First-principles data

formula  symmetry  system  method  50% quantile of the κL-weighted phonon frequency distribution for a 100 nm grain size [cm-1]  90% quantile of the κL-weighted phonon frequency distribution for a 100 nm grain size [cm-1]
LaMn2SiN  Cmcm  at 300 K  r²SCAN  88  201